First-principles data

According to HSE06 on r2SCAN geometries, an In atom (neighbours O at 2.08, 2.08, 2.13, 2.20 and 2.22 Å; nearest metal Ga at 3.18 Å; 4.36 Å from the defect) at an O vacancy (charge +1; the missing O was bonded to 3 In and 1 Ga; nearest metals Ga at 1.7 Å, In at 2.2 Å, In at 2.5 Å, In at 2.9 Å and In at 3.4 Å) in amorphous In-Ga-Zn oxide (In:Ga:Zn = 3:1:1) (remark: not checked against measurements; a learned potential made the glass; this method's Ga and In couplings were 30 to 70% too small in two measured radicals; the isotropic part lacks core polarization; this form is never the stable one in HSE06) has a ¹¹⁵In hyperfine tensor average (Axx + Ayy + Azz)/3 of 47.8 MHz, a ¹¹⁵In A-tensor principal value (smallest by absolute value) of 47.2 MHz, a principal value of A(¹¹⁵In) with the second-largest magnitude of 47.8 MHz and a ¹¹⁵In hyperfine coupling tensor principal component (largest in magnitude) of 48.5 MHz.
According to LAK on r2SCAN geometries, an In atom (neighbours O at 2.08, 2.14, 2.26 and 2.32 Å; H at 2.01 Å; nearest metal Ga at 2.96 Å; 2.01 Å from the defect) at an O vacancy holding one H (charge 0; as H on metal; the missing O was bonded to 1 In, 1 Ga and 1 Zn; nearest metals Ga at 1.8 Å, In at 2.1 Å, Zn at 2.5 Å, Ga at 2.9 Å and Zn at 3.1 Å) in a-InGaZnO (In:Ga:Zn = 1:2:1) (remark: not checked against measurements; a learned potential made the glass; it may ionize in a larger cell; the isotropic part lacks core polarization; this form is never the stable one in HSE06) has a ¹¹⁵In hyperfine tensor average (Axx + Ayy + Azz)/3 of 2015 MHz, a ¹¹⁵In A-tensor principal value (smallest by absolute value) of 1964 MHz, a principal value of A(¹¹⁵In) with the second-largest magnitude of 1968 MHz and a ¹¹⁵In hyperfine coupling tensor principal component (largest in magnitude) of 2115 MHz.
According to r²SCAN, an In atom (neighbours O at 2.11, 2.12, 2.16, 2.18, 2.27 and 2.54 Å; nearest metal In at 3.21 Å; 4.76 Å from the defect) at an O vacancy (charge +1; the missing O was bonded to 1 In and 2 Ga; nearest metals Ga at 1.9 Å, Ga at 2.0 Å, In at 2.5 Å, In at 2.9 Å and Ga at 3.2 Å) in amorphous InGaO_x (In/Ga = 1/1) (remark: not checked against measurements; a learned potential made the glass; it may ionize in a larger cell; this method's Ga and In couplings were 30 to 70% too small in two measured radicals; the isotropic part lacks core polarization; this form is never the stable one in HSE06) has a ¹¹⁵In hyperfine tensor average (Axx + Ayy + Azz)/3 of 168 MHz, a ¹¹⁵In A-tensor principal value (smallest by absolute value) of 163 MHz, a principal value of A(¹¹⁵In) with the second-largest magnitude of 164 MHz and a ¹¹⁵In hyperfine coupling tensor principal component (largest in magnitude) of 177 MHz.
At the HSE06 on r2SCAN geometries level, an In atom (neighbours O at 2.02, 2.06, 2.14, 2.15 and 2.25 Å; nearest metal In at 3.26 Å; 4.81 Å from the defect) at an O vacancy holding one H (charge 0; as H on metal; the missing O was bonded to 1 In, 1 Ga and 2 Zn; nearest metals In at 1.7 Å, In at 2.2 Å, In at 2.3 Å, Zn at 2.9 Å and Ga at 3.4 Å) in a-InGaZnO (In:Ga:Zn = 4:2:3) (remark: not checked against measurements; a learned potential made the glass; this method's Ga and In couplings were 30 to 70% too small in two measured radicals; the isotropic part lacks core polarization; this form is never the stable one in HSE06) shows a ¹¹⁵In hyperfine tensor average (Axx + Ayy + Azz)/3 of 72.5 MHz, a ¹¹⁵In A-tensor principal value (smallest by absolute value) of 70.2 MHz, a principal value of A(¹¹⁵In) with the second-largest magnitude of 70.5 MHz and a ¹¹⁵In hyperfine coupling tensor principal component (largest in magnitude) of 76.7 MHz.
At the r²SCAN level, an In atom (neighbours O at 2.06, 2.12 and 2.12 Å; nearest metal In at 3.26 Å; 3.37 Å from the defect) with the most spin in its sphere at an O vacancy holding one H (charge 0; as H on metal; the missing O was bonded to 2 In and 1 Ga; nearest metals Ga at 1.9 Å, In at 2.2 Å, In at 2.3 Å, In at 3.4 Å and In at 3.5 Å) in amorphous InGaO_x (In/Ga = 2/1) (remark: not checked against measurements; a learned potential made the glass; this method's Ga and In couplings were 30 to 70% too small in two measured radicals; the isotropic part lacks core polarization; this form is never the stable one in HSE06) shows a ¹¹⁵In hyperfine tensor average (Axx + Ayy + Azz)/3 of 5378 MHz, a ¹¹⁵In A-tensor principal value (smallest by absolute value) of 5280 MHz, a principal value of A(¹¹⁵In) with the second-largest magnitude of 5282 MHz and a ¹¹⁵In hyperfine coupling tensor principal component (largest in magnitude) of 5572 MHz.
At the HSE06 on r2SCAN geometries level, an In atom (neighbours O at 2.08, 2.11, 2.17, 2.21, 2.28 and 2.47 Å; nearest metal Zn at 3.15 Å; 5.01 Å from the defect) at an O vacancy (charge +1; the missing O was bonded to 3 Ga; nearest metals Ga at 1.7 Å, Ga at 2.0 Å, Ga at 2.1 Å, Ga at 2.8 Å and Ga at 3.4 Å) in amorphous In-Ga-Zn oxide (In:Ga:Zn = 1:4:1) (remark: not checked against measurements; a learned potential made the glass; this method's Ga and In couplings were 30 to 70% too small in two measured radicals; the isotropic part lacks core polarization; this form is never the stable one in HSE06) shows a ¹¹⁵In hyperfine tensor average (Axx + Ayy + Azz)/3 of 157 MHz, a ¹¹⁵In A-tensor principal value (smallest by absolute value) of 154 MHz, a principal value of A(¹¹⁵In) with the second-largest magnitude of 154 MHz and a ¹¹⁵In hyperfine coupling tensor principal component (largest in magnitude) of 163 MHz.
According to LAK on r2SCAN geometries, an In atom (neighbours O at 2.07, 2.09, 2.09, 2.16 and 2.32 Å; nearest metal Ga at 3.11 Å; 2.13 Å from the defect) at an O vacancy (charge +1; the missing O was bonded to 1 In and 2 Ga; nearest metals Ga at 1.7 Å, In at 2.1 Å, Ga at 2.6 Å, Ga at 2.6 Å and Ga at 3.4 Å) in a-InGaZnO (In:Ga:Zn = 2:3:1) (remark: not checked against measurements; a learned potential made the glass; the isotropic part lacks core polarization; this form is never the stable one in HSE06) has a ¹¹⁵In hyperfine tensor average (Axx + Ayy + Azz)/3 of 259 MHz, a ¹¹⁵In A-tensor principal value (smallest by absolute value) of 237 MHz, a principal value of A(¹¹⁵In) with the second-largest magnitude of 238 MHz and a ¹¹⁵In hyperfine coupling tensor principal component (largest in magnitude) of 303 MHz.
According to r²SCAN, an In atom (neighbours O at 2.06, 2.09, 2.16 and 2.24 Å; H at 2.25 Å; nearest metal Zn at 3.06 Å; 2.02 Å from the defect) at an O vacancy holding one H (charge 0; as H on metal; the missing O was bonded to 2 In and 1 Ga; nearest metals In at 1.7 Å, In at 2.0 Å, Ga at 2.2 Å, Zn at 3.4 Å and Zn at 3.5 Å) in a-InGaZnO (In:Ga:Zn = 1:3:2) (remark: not checked against measurements; a learned potential made the glass; this method's Ga and In couplings were 30 to 70% too small in two measured radicals; the isotropic part lacks core polarization; this form is never the stable one in HSE06) has a ¹¹⁵In hyperfine tensor average (Axx + Ayy + Azz)/3 of 556 MHz, a ¹¹⁵In A-tensor principal value (smallest by absolute value) of 527 MHz, a principal value of A(¹¹⁵In) with the second-largest magnitude of 531 MHz and a ¹¹⁵In hyperfine coupling tensor principal component (largest in magnitude) of 610 MHz.